r2SCAN gives tetragonal Sc4LiO5 [I4/m] a ΔH_f of -3.18 eV/atom.